Calculations on Ga substituting for Si (Ga_{Si}) in WSiC2 (space group R3m) (25% Ga doping) with LDA yield a density of electronic states g(E) within roughly 0.4 eV on either side of the Fermi level of 0.336 states/eV per atom.